Computed values

At the PET-OMAD-S (machine-learned potential) level, CHf2In2 (R-3m) shows a bulk elastic modulus of 103 GPa.
According to MACE-MPA-0 (machine-learned potential), MoPt4Ti (Pmmm) has a bulk elastic modulus of 244 GPa.
According to r2SCAN, Ni2Ru3 (Immm) has a bulk elastic modulus of 286 GPa.
At the PET-OMat-S (machine-learned potential) level, Hg4SSeTe2 (C2/m) shows a bulk elastic modulus of 46 GPa.